At the r2SCAN-L level, C3 Nb1 Si1 W1 (space group #156) (+1.6% biaxial strain in the (10-10) plane, other dimensions held) shows a density of states within about 0.2 eV of the Fermi energy of 0.446 states/eV per atom, a ΔE vs. the undeformed cell of 9.734 meV/atom and a mean in-plane stress σ_∥ (positive = tensile) of 7.952 GPa.